Calculated properties

We ran r²SCAN+D3(BJ) on monoclinic Hf$_{2}$ZrTaS$_{8}$ (space group C2/m, No. 12) and found that its unit-cell edge length a is 11.75 Å, its lattice parameter b is 7.130 Å, its cell parameter along the c axis is 8.520 Å, its crystal density is 5.685 g/cc, its ⟨d$_{NN}$⟩ is 2.498 Å and its interaxial angle β in the conventional cell is 133.5 deg. When monoclinic Sr$_{2}$SnO$_{2}$S$_{2}$ (space group C2/m, No. 12) is calculated with r2SCAN, the unit-cell edge length a is 12.14 Å, the lattice parameter b is 3.830 Å and the cell parameter along the c axis is 7.024 Å. We ran r2SCAN on Co$_{\mathrm{Mn}}$ in rhombohedral Mn$_{2}$Pd$_{4}$SnSb (space group R$\bar{3}$m, No. 166) (1/8 substitution) and found that its unit-cell edge length a is 4.526 Å, its cell parameter along the c axis is 22.17 Å, its average bond length at the dopant site (8 nearest neighbors) is 2.787 Å and its ΔV$_{atom}$/V$_{atom}$ is -0.574 %. When tetragonal MgSc$_{2}$Pt$_{2}$ (space group P4/mbm, No. 127) is calculated with r2SCAN, the unit-cell edge length a is 7.467 Å, the cell parameter along the c axis is 3.426 Å, the crystal density is 8.771 g/cc, the ⟨d$_{NN}$⟩ is 2.761 Å and the shortest interatomic distance is 2.730 Å.